ordered HfGa$_{0.5}$Al$_{0.5}$ (space group No. 109) / DFT (r2SCAN) / formation energy ΔE$_{cp}$ relative to the most competing phases: 38 meV/atom / density of states at the Fermi level: 0.43 per eV per atom
Ba26 N1 O26 Tm1 (space group No. 225) / r²SCAN0 / formation energy ΔE$_{cp}$ relative to the most competing phases: 25 meV/atom